[PET-MAD corrected by r²SCAN] Ti2Cu2Be15 (R-3m): ΔH_fus per unit cold-crystal volume = 4.10 kJ/cm³
[PET-MAD corrected by r²SCAN] hexagonal Zr5CuSb3 (P63/mcm, #193): ΔH_fus per unit cold-crystal volume = 2.69 kJ/cm³